polar orthorhombic (Pca21) Hf0.5Zr0.5O2 with Pb on 9.38% of the cation sites and compensating vacancies on 4.69% of the O sites, stress-free, one quasi-random Zr15Hf14Pb3O61 cell, uniform polarization reversal with the polar and spacer layers swapping roles by r²SCAN+rVV10 (remark: not checked against measurements) → polarization switching barrier 57.0 meV per formula unit, ΔE between final and initial polarization states, E_final − E_initial, with dopants kept on their original sites 51.8 meV per formula unit, spontaneous polarisation along c, taken as half the switched charge 41.6 μC cm⁻²
polar orthorhombic HfO2 (space group 29) with a cation-site Ti fraction of 18.8%, stress-free, one quasi-random Hf26Ti6O64 cell, uniform polarization reversal with the polar and spacer layers swapping roles by GGA-PBEsol (remark: not checked against measurements) → polarization switching barrier 38.3 meV per formula unit, ΔE between final and initial polarization states, E_final − E_initial, with dopants kept on their original sites -5.0 meV per formula unit, spontaneous polarisation along c, taken as half the switched charge 49.9 μC cm⁻²
wurtzite Al0.83Sc0.17N with Ga on 16.7% of the cation sites, stress-free, one quasi-random Al32Sc8Ga8N48 cell, uniform polarization reversal through the layered hexagonal structure by HSE06 on r²SCAN+rVV10 geometries (remark: not checked against measurements) → polarization switching barrier 203.2 meV per formula unit
wurtzite-structure AlN containing 8.33 at.% calcium and 8.33 at.% silicon relative to total cations, (0001) film at -1% biaxial strain, one quasi-random Al40Ca4Si4N48 cell, lowest unconstrained path found for polarization reversal in 48 formula units by HSE06 on r²SCAN+rVV10 geometries (remark: not checked against measurements) → polarization switching barrier 79.6 meV per formula unit
wurtzite-structure GaN containing 8.33 at.% calcium and 8.33 at.% silicon relative to total cations, stress-free, one quasi-random Ga40Ca4Si4N48 cell, uniform polarization reversal through the layered hexagonal structure by LDA (remark: not checked against measurements) → polarization switching barrier 409.1 meV per formula unit, ΔE between final and initial polarization states, E_final − E_initial, with dopants kept on their original sites 0.6 meV per formula unit, spontaneous polarisation along c, taken as half the switched charge 134.8 μC cm⁻²
lanthanum-substituted HfO2 in the ferroelectric o-phase (Pca21) with a cation doping level of 6.25%, a compensating vacancy concentration of 1.56% of O sites and sequential dopant filling of adjacent (001) cation layers, stress-free, Hf30La2O63 cell, uniform polarization reversal through the tetragonal structure by HSE06 on r²SCAN+rVV10 geometries (remark: not checked against measurements; the tetragonal structure is distorted) → polarization switching barrier 61.5 meV per formula unit
wurtzite-structure AlN containing 8.33 at.% zinc and 8.33 at.% silicon relative to total cations, (0001) film at +3% biaxial strain, one quasi-random Al40Zn4Si4N48 cell, uniform polarization reversal through the layered hexagonal structure by LDA (remark: not checked against measurements) → polarization switching barrier 216.3 meV per formula unit, ΔE between final and initial polarization states, E_final − E_initial, with dopants kept on their original sites 0.8 meV per formula unit, spontaneous polarisation along c, taken as half the switched charge 123.0 μC cm⁻²
polar orthorhombic (Pca21) HfO2 with Al on 12.5% of the cation sites and compensating vacancies on 3.12% of the O sites, with the dopants filling adjacent cation planes in turn, normal to the polar phase's a axis, stress-free, Hf28Al4O62 cell, uniform polarization reversal with the polar and spacer layers swapping roles by r²SCAN+rVV10 (remark: not checked against measurements) → polarization switching barrier 42.8 meV per formula unit, ΔE between final and initial polarization states, E_final − E_initial, with dopants kept on their original sites 17.8 meV per formula unit, spontaneous polarisation along c, taken as half the switched charge 37.7 μC cm⁻²
wurtzite-structure AlN containing 8.33 at.% calcium and 4.17 at.% tantalum relative to total cations, stress-free, one quasi-random Al42Ca4Ta2N48 cell, uniform polarization reversal through the layered hexagonal structure by r²SCAN (remark: not checked against measurements) → polarization switching barrier 197.8 meV per formula unit, ΔE between final and initial polarization states, E_final − E_initial, with dopants kept on their original sites 3.6 meV per formula unit, spontaneous polarisation along c, taken as half the switched charge 125.6 μC cm⁻²
Pca2₁ ZrO2 with 18.8% Sc on cation sites, compensated by vacancies on 4.69% of O sites, stress-free, one quasi-random Zr26Sc6O61 cell, uniform polarization reversal with oxygen crossing the cation planes, through Pbcm by r²SCAN (remark: not checked against measurements; a more distorted form of the stress-free polar phase is lower) → polarization switching barrier 143.7 meV per formula unit, ΔE between final and initial polarization states, E_final − E_initial, with dopants kept on their original sites 7.6 meV per formula unit, spontaneous polarisation along c, taken as half the switched charge 68.5 μC cm⁻²
Pca2₁ HfO2 with 3.12% Sr on cation sites, compensated by vacancies on 1.56% of O sites, (111) film at +2% biaxial strain, one quasi-random Hf31SrO63 cell, uniform polarization reversal with the polar and spacer layers swapping roles by LDA (remark: not checked against measurements; another path to the same state is lower) → polarization switching barrier 77.2 meV per formula unit
orthorhombic Pca2₁ HfO2, (001) film at -3% biaxial strain, lowest unconstrained path found for polarization reversal in 32 formula units by r²SCAN+rVV10 (remark: not checked against measurements; the path passes a structure below both polar states) → polarization switching barrier 29.8 meV per formula unit
wurtzite GaN with La on 8.33% of the cation sites, (0001) film at 0% biaxial strain, one quasi-random Ga44La4N48 cell, uniform polarization reversal through the layered hexagonal structure by LDA (remark: not checked against measurements) → polarization switching barrier 506.9 meV per formula unit, ΔE between final and initial polarization states, E_final − E_initial, with dopants kept on their original sites 1.2 meV per formula unit, spontaneous polarisation along c, taken as half the switched charge 128.6 μC cm⁻²
polar orthorhombic (Pca21) HfO2 with Al on 6.25% of the cation sites and compensating vacancies on 1.56% of the O sites, (001) film at +2% biaxial strain, one quasi-random Hf30Al2O63 cell, lowest unconstrained path found for polarization reversal in 32 formula units by GGA-PBEsol (remark: not checked against measurements; the path passes a structure below both polar states; its saddle is one of uniform reversal) → polarization switching barrier 29.3 meV per formula unit
Ga-doped wurtzite Al0.75Sc0.25N with Ga on 8.33% of cation sites, (0001) film at +1% biaxial strain, one quasi-random Al32Sc12Ga4N48 cell, uniform polarization reversal through the layered hexagonal structure by HSE06 on r²SCAN+rVV10 geometries (remark: not checked against measurements) → polarization switching barrier 241.1 meV per formula unit
B-doped wurtzite AlN with B on 8.33% of cation sites, (0001) film at -2% biaxial strain, one quasi-random Al44B4N48 cell, uniform polarization reversal through the layered hexagonal structure by LDA (remark: not checked against measurements) → polarization switching barrier 521.4 meV per formula unit, ΔE between final and initial polarization states, E_final − E_initial, with dopants kept on their original sites 0.0 meV per formula unit